Task: estimate the DFT (PBE) result for the In2Ga2P3As(11-20) surface (space group R3m, no. 160) (8.2 Å slab).
Answer: surface energy 0.50 J/m2

Task: estimate the DFT (r2SCAN) result for the (010) surface of CoNiAl5 (space group Cm) (5.6 Å film) (remark: doubtful: it includes the strain energy of another functional's geometry).
Answer: surface energy 1.35 J/m2

Task: estimate the PET-MAD-S 1.6 (machine-learned potential) result for the AgCuSn(001) surface (space group I4/mmm, no. 139) (6.4 Å slab).
Answer: surface energy 0.49 J/m2

Q: What does PET-OMat-S (machine-learned potential) give for the MnHgTe2(11-20) surface (space group R3m, no. 160) (4.5 Å slab) (remark: not the ground state)?
A: The surface energy is 0.18 J/m2.